First-principles data

amorphous SiO2 with 4.1 OH per nm², reaction O-H* + MoCl5 → O-MoCl4* + HCl at a full inhibitor layer of methanesulfonic acid (bound by MeSO3H + OH* → CH3SO3* + H2O; 3.4 per nm²), less one molecule per cell,, 1.45 nm² cell, gas at 10 Pa / transition-state theory on rev-vdW-DF2//r²SCAN+rVV10 (remark: not checked against measurements; an unconfirmed saddle; one patch of a glass that a learned potential made; the slab has a lower form; with estimated vibrations) / log10 of the rate constant of the reaction from the adsorbed state in s⁻¹ (400 °C) 0.0
a-Al₂O₃ with a surface OH coverage of 7.2 per nm², reaction WCl5 → WCl4* + Cl*, 1.11 nm² of surface per supercell / r²SCAN+rVV10 (remark: one patch of a glass that a learned potential made; other bonds change too; the product is barely a minimum; the slab has a lower form) / length of the new W-O bond in the product 1.74 Å / length of the new Cl-Al bond in the product 2.29 Å
IGZO (P2/m), O interstitial (Oᵢ), Ga and Zn ordered in rows, charge -1, spin 1/2, about Cs symmetry, nucleus: Ga with 5 O at 1.82 to 2.09 Å, 3.35 Å from the atom with the most spin / r²SCAN on HSE06 geometries (remark: this charge is never the stable one; the state is in doubt; the isotropic part lacks core polarization; in a test radical the isotropic part was over 25% off the all-electron value) / isotropic ⁶⁹Ga hyperfine coupling a -62.7 MHz / axial ⁶⁹Ga hyperfine coupling b (A∥ = a + 2b) 2.54 MHz
a-InGaZnO (In:Ga:Zn = 3:2:1), O atom (bonded to 3 In; 2.53 Å from the defect) at an O vacancy (charge +2; the missing O was bonded to 4 In; nearest metals In at 2.4 Å, In at 2.6 Å, In at 2.6 Å, In at 2.7 Å and Ga at 3.8 Å) / HSE06 on r²SCAN geometries (remark: such values missed their lab check; a learned potential made the glass) / quadrupole coupling C_Q of ¹⁷O 7.19 MHz
bare AlN(112̄0), reaction Mg (adatom) + Al (top layer) → Mg (top layer) + Al (adatom) (an adatom's exchange into the top layer), slab model with a 1.07 nm² lateral cell / r²SCAN+rVV10 (remark: not checked against measurements) / reaction energy 0.60 eV
gaseous NSi2H6⁺, singlet, rearranged, cation of: disilylaminyl radical / ωB97X-D3(BJ) / zero-point energy 1.617 eV
gas-phase abstraction pathway from NbF₅ + H to NbF₄ + HF / ωB97M-V//ωB97X-D3(BJ) (remark: this method missed its lab check on transition metals' reaction enthalpies) / reaction enthalpy at 298 K -55.5 kJ/mol / Gibbs energy of reaction at 100 °C and 1 bar -75.1 kJ/mol / Gibbs energy of reaction at 200 °C and 1 bar -80.3 kJ/mol / Gibbs energy of reaction at 300 °C and 1 bar -85.3 kJ/mol / Gibbs energy of reaction at 400 °C and 1 bar -90.1 kJ/mol
gas-phase InCl₃⁺ production via e⁻ + InCl₃(PH₃) → InCl₃⁺ + PH₃ + 2e⁻ / r²SCAN-D4//ωB97X-D3(BJ) (remark: not checked against measurements) / thermochemical threshold energy at 0 K 11.49 eV